DFT results

Ba<sub>3</sub>V<sub>4</sub>O<sub>13</sub> (space group C2/c, no. 15) / DFT (PBE) (remark: it relaxed far from the starting structure) / electronic part of the relative permittivity (ε<sub>el</sub>) 3.43
hexagonal perovskite Ba<sub>5</sub>Nb<sub>4</sub>O<sub>15</sub> / r2SCAN meta-GGA / electronic part of the relative permittivity (ε<sub>el</sub>) 4.64
strontiofluorite (strontium fluoride), structure from r2SCAN relaxation / r2SCAN with independent particles and G0W0's gap / electronic part of the relative permittivity (ε<sub>el</sub>) 2.01 [lab value: electronic permittivity = 2.08 (square of refractive index, labelled sodium D line)]
zircon-type yttrium orthovanadate / RPBE / electronic part of the relative permittivity (ε<sub>el</sub>) 4.14